{"formula": "bimolecular gas-phase exchange AlHCl2 + BH3 → AlH2Cl + BH2Cl", "xc": "PW6B95-D3(BJ)//ωB97X-D3(BJ)", "remark": "not checked against measurements", "molar reaction enthalpy Δ_rH at T = 298 K [kJ/mol]": 55.2}
{"formula": "4H-SiC", "sg": "P63mc", "case": "As on Si's site next to vanadium (V, which isn't a vacancy) on Si's site, on the hexagonal site of Si and the quasi-cubic site of Si, net spin 1 μB at charge +1 and 2 μB at charge 0", "xc": "HSE06", "remark": "such barriers missed their lab check, and real ones can be far lower", "electron capture barrier E_b (classical, CCD, initial charge state q = +1) [eV]": 1.15, "Marcus barrier for electron capture in charge state +1 [eV]": 1.02, "Marcus-theory energy barrier to hole capture, initial charge 0 [eV]": 0.89}
{"formula": "Mo(110) with O occupying threefold hollows at half-monolayer coverage, (2×1)", "case": "band of the up-and-down vibration of H bonded to three Mo (mixed with the in-plane vibration of H bonded to three Mo; one mode per cell) at the reacting site after the step H2O → OH* + H* (H2O dissociates at a bond to H), cell area 1.1 nm²", "xc": "PBEsol", "remark": "not checked against measurements; the product may have lower forms", "absolute IR intensity A per cell (E-field perpendicular to the surface) [km/mol]": 1.2}
{"formula": "rutile (titanium dioxide)", "case": "substitutional Ru impurity at the Ti site, charge +1, spin 3/2, about D2h symmetry, nucleus: O with 3 Ti at 1.95 to 1.96 Å, 4.09 Å from the atom with the most spin, mean of 8 alike", "xc": "HSE06", "¹⁷O Fermi contact term [MHz]": -0.16, "¹⁷O dipolar hyperfine coupling T (A∥ = a_iso + 2T) [MHz]": -0.26, "¹⁷O NQCC [MHz]": 1.68, "quadrupolar asymmetry parameter η_Q": 0.89, "spin-up minus spin-down electron count in the atom's Voronoi cell [electrons]": 0.002, "p-projected spin magnetization within the atom's PAW sphere [electrons]": 0.002}
{"formula": "clean (111) surface of aluminum", "case": "surface Al atom (bonded to 7 Al, and to Si of the adsorbate; 0.3 Å above the adsorbate-free surface's top heavy atom) beside the adsorbed product of the step SiHMe3 → SiMe3* + H*, at a coverage of 0.91/nm²", "xc": "RPBE ΔSCF on r²SCAN+rVV10 geometries", "remark": "its lab check passed, but had no case like this; the product may have lower forms", "binding energy of the Al 2p3/2 photoemission line (zero at the Fermi level, calibrated using one measured line) [eV]": 72.63, "ΔE_B(Al 2p3/2) relative to the substrate line [eV]": -0.01}
{"formula": "zb-AlN:Ga,Y with Ga on 8.33% and Y on 8.33% of cation sites", "case": "zero pressure, one Al40Ga4Y4N48 SQS", "xc": "PBEsol", "remark": "not checked against measurements", "a [Å]": 4.456}
{"formula": "rearranged form of amorphous Al2O3 with F, then modified (O replaced by 2 F: 1.8 per nm²)", "case": "recoil ejection of AlF from the surface, kick along the outward normal to the group AlF as a whole, which has 1 Al-O and 3 Al-F bonds to the surface and whose Al lies 1.46 Å below the highest atom, 1.11 nm² cell at 0 K, one trajectory after a recoil of 13.15 eV, the departing fragment being the kicked atoms with any ligands that hung on them, less any that have broken away", "xc": "r²SCAN molecular dynamics", "remark": "a learned potential made the glass", "magnetization inside the outgoing fragment's atomic spheres at 7.32 fs [Bohr magnetons]": 0.00, "magnetization inside the outgoing fragment's atomic spheres at 15.04 fs [Bohr magnetons]": 0.00, "magnetization inside the outgoing fragment's atomic spheres at 23.94 fs [Bohr magnetons]": 0.00, "magnetization inside the outgoing fragment's atomic spheres at 38.11 fs [Bohr magnetons]": 0.00, "magnetization inside the outgoing fragment's atomic spheres at 55.69 fs [Bohr magnetons]": 0.07, "magnetization inside the outgoing fragment's atomic spheres at 76.81 fs [Bohr magnetons]": 0.22}
{"formula": "beta-silicon nitride", "case": "substitutional Ag impurity at the Si site, charge +1, spin 2, about Cs symmetry, nucleus: N with 2 Si at 1.69 to 1.71 Å and 1 Ag at 2.02 Å, 3.35 Å from the atom with the most spin, mean of 2 alike", "xc": "HSE06", "remark": "the ground state is unsure", "isotropic part of the nitrogen-14 hyperfine tensor [MHz]": 6.26, "¹⁴N anisotropic hyperfine constant b (A∥ = a + 2b) [MHz]": 5.62, "C_Q(¹⁴N) [MHz]": 3.08, "quadrupolar asymmetry parameter η_Q": 0.46, "spin-up minus spin-down electron count in the atom's Voronoi cell [electrons]": 0.567, "s-projected spin magnetization within the atom's PAW sphere [electrons]": 0.016}
{"formula": "the reaction HfHCp(NH)Cl* → HfCp(NH)Cl* + H* on Hf/N-terminated HfN(100)", "xc": "optB88-vdW//rev-vdW-DF2", "remark": "the same calculation in rev-vdW-DF2 missed its lab check", "reaction barrier measured from the adsorbed reactant [eV]": 0.73}
{"formula": "AlSb", "sg": "F-43m", "case": "La on Al's site, neutral, La relaxed off the site, like an interstitial beside a vacancy", "xc": "PBEsol (partly with r²SCAN force constants) + T-matrix and Boltzmann transport", "remark": "the same calculation in r2SCAN missed its lab check", "critical defect density n_c for a 10% loss of lattice thermal conductivity (LTC) at 300 K [per cm³]": 1.3e+18, "critical defect density n_c for a 50% loss of lattice thermal conductivity (LTC) at 300 K [per cm³]": 2.7e+19}
{"formula": "Ga-Zn-O in the amorphous phase (Ga:Zn at. ratio 1:5)", "case": "O atom (of a hydroxyl; neighbours Zn at 2.01 Å (which has 4 O), Zn at 2.01 Å (4 O), Zn at 2.04 Å (4 O); H at 0.977 Å; 0.98 Å from the defect) at interstitial H (charge +1; as a hydroxyl; nearest metals Zn at 2.4 Å, Zn at 2.5 Å, Zn at 2.6 Å, Zn at 2.6 Å and Ga at 2.8 Å)", "xc": "LAK with a full core hole on r²SCAN geometries", "remark": "such values missed their lab check; a learned potential made the glass", "change in oxygen K-edge X-ray absorption onset energy from that of the same atom without the defect [eV]": 2.23, "O K-edge XAS centroid shift vs. the same atom in the defect-free structure [eV]": 0.68}
{"formula": "oxygen vacancy in amorphous mixed In–Ge oxide, metal ratio In:Ge = 5:1", "case": "averaged over sites", "xc": "DD-PBE0", "remark": "a learned potential made the glass; not checked against measurements", "E_a,min (single vacancy hop, q = +2) [eV]": 0.65}
{"formula": "gaseous SnMe(NH2)2", "case": "name: diamido(methyl)tin", "xc": "binary-encounter-Bethe (BEB) theory on G0W0 levels//ωB97X-D3(BJ)", "remark": "not checked against measurements", "energy of the electron-impact ionisation cross-section maximum [eV]": 67}
{"formula": "bare GaN (10-10) substrate", "case": "Pt atom (bonded to 4 C, and to N of the surface) of intact adsorbed Pt(MeCp)Me3, at a coverage of 1.01/nm²", "xc": "r²SCAN ΔSCF on r²SCAN+rVV10 geometries", "remark": "not checked against measurements; partly dissociated, with a bond stretched by over 18%; at best metastable, as a reacted form is lower; less sure for a transition metal in a compound", "core-level Pt 4f7/2 binding-energy shift (relative to Pt bonded to 8 C in gaseous Pt(MeCp)Me3) [eV]": -0.32, "initial-state part of the Pt 4f7/2 shift (relative to Pt bonded to 8 C in gaseous Pt(MeCp)Me3) [eV]": 1.01, "final-state (screening) part of the Pt 4f7/2 shift (relative to Pt bonded to 8 C in gaseous Pt(MeCp)Me3) [eV]": -1.33}
{"formula": "O_i near the SiO2/4H-SiC interface on the polar c-plane faces", "case": "4.6 Å inside 4H-SiC at interface 1 with SiO2 (Si face, (0001)), bonds to 1 C plus 1 Si in the 0 charge state and to 3 Si in the -2 charge state", "xc": "HSE06", "remark": "one site in one model; a metastable level; a charge may be bound only by the small cell; this method missed its lab check", "ε(-1/-2) − E_VBM, 4H-SiC [eV]": 2.36, "depth of the -1/-2 charge transition level below the conduction band edge of 4H-SiC [eV]": 0.78, "E(-1/-2) − E_V, with E_V of amorphous SiO2 [eV]": 4.47, "separation between the amorphous SiO2 conduction-band edge and the -1/-2 trap level, E_C − E_t [eV]": 3.00}
{"formula": "cubic diamond (carbon)", "case": "Se substitutional, net magnetization 1 μB (q = -1), 0 μB (q = -2), metastable geometry for q = -1", "xc": "r2SCAN", "remark": "such values missed their lab check", "FWHM at 0 K of the luminescence from hole capture by a centre of charge -2 [eV]": 0.22}
{"formula": "surface reaction Si3H8(a) → SiH3SiH2SiH2(a) + H(a) on the Si termination of NbSi2(10-12) in the presence of 13.7 preadsorbed Si atoms per nm²", "case": "surface cell area 1.53 nm²", "xc": "optB88-vdW//rev-vdW-DF2", "remark": "the same calculation in rev-vdW-DF2 missed its lab check on clean surfaces' barriers; the layer has a lower arrangement that the search missed", "reaction barrier measured from the adsorbed reactant [eV]": 0.76, "activation energy of the reverse reaction from the separately adsorbed products [eV]": 1.73, "transition-state energy referenced to the vapor-phase reactant [eV]": 0.05}
{"formula": "amorphous Ga-Zn oxide (Ga:Zn = 1:2)", "case": "O atom (bonded to 2 Ga and 1 Zn at 1.86 to 1.89 Å), defect-free, quenched sample 6", "xc": "LAK on r²SCAN geometries", "remark": "such values missed their lab check; a learned potential made the glass", "¹⁷O quadrupole coupling constant (C_Q) [MHz]": 4.10}
{"formula": "an O vacancy near the interface of amorphous HfO2 on amorphous Al2O3", "case": "3.0 Å into the amorphous HfO2 from interface 1, at a site bonded to 3 Hf", "xc": "HISS", "remark": "one site in one model; not converged with the cell's size; a lower structure may be missing; the same calculation in HSE06 missed its lab check", "effective electron correlation energy, U_eff, of the defect in charge state +1 [eV]": -0.33}
{"formula": "amorphous InGaZnO4 (a-InGaZnO4)", "case": "In atom (with a share of the trapped electrons; neighbours O at 2.17, 2.22 and 2.23 Å; nearest metal Zn at 2.58 Å; 1.42 Å from the defect) at an O vacancy with one H 2.7 Å away (charge -1; as H on metal; the missing O was bonded to 1 In and 3 Zn; the metals nearest to the vacant site are In at 1.4 Å, Zn at 2.2 Å, Zn at 2.4 Å, Zn at 3.0 Å and In at 3.2 Å)", "xc": "HSE06 on r²SCAN geometries", "remark": "such values missed their lab check, which had only other elements; a learned potential made the glass; metals trap two of the electrons, and in HSE06 such forms are almost never as stable as charge +1; includes a lasting rearrangement of the glass", "C_Q(¹¹⁵In) [MHz]": -297, "η_Q": 0.45}
{"formula": "aqueous-phase silicon–nitrogen bond hydrolysis assisted by NH3 in silicon nitride modeled as the Si(NHSiH3)2(NH2)-NH2 cluster", "case": "3 additional explicit H₂O, etchant at 1 mol L⁻¹, associative reaction path", "xc": "ωB97M-V/C-PCM//B3LYP-D4", "remark": "this method missed its lab check", "Gibbs free energy of the reactant complex relative to the separated reactants at 25 °C [kJ/mol]": 31.3, "Gibbs free energy of the first transition state (Si-O bond formation and H transfer) relative to the separated reactants at 25 °C [kJ/mol]": 79.5, "Gibbs energy change from the separated reactants to the first intermediate (adduct) at 25 °C [kJ/mol]": 77.3, "ΔG of the second intermediate vs. separated reactants (adduct, 25 °C) [kJ/mol]": 13.6, "ΔG(separated reactants → product complex) at 25 °C [kJ/mol]": -27.5}
{"formula": "reaction Si(CH3)(N(CH3)2)* → N(CH3)2* + SiCH3* on W(110)", "xc": "RPBE//rev-vdW-DF2", "reaction barrier measured from the adsorbed reactant [eV]": 0.77}
{"formula": "non-crystalline In–Ga–Zn oxide with [In]:[Ga]:[Zn] = 1:4:1", "case": "Ga atom (bonded to 4 O; 2.75 Å from the defect) at interstitial H (charge -1; as a hydroxyl; nearest metals Ga at 2.2 Å, Ga at 2.7 Å, Ga at 2.7 Å, Ga at 2.8 Å and In at 3.0 Å)", "xc": "r2SCAN", "remark": "such values missed their lab check; a learned potential made the glass; metals trap two of the electrons, and in HSE06 such forms are almost never as stable as charge +1; includes a lasting rearrangement of the glass", "⁷¹Ga QCC (C_Q) [MHz]": -16.9, "η_Q": 0.37}
{"formula": "wurtzite ZnO", "sg": "P63mc", "case": "Au on Zn's site, net spin 1 μB at charge 0 and 0 μB at charge -1", "experiment": "ZnO (P63mc): defect level above the valence band 450 meV, or 0.45 eV (for Au, acceptor, on Zn site)", "xc": "DD-r²SCAN", "(−/0) acceptor level above the valence band [eV]": 1.93, "(−/0) acceptor level below the conduction band [eV]": 1.42}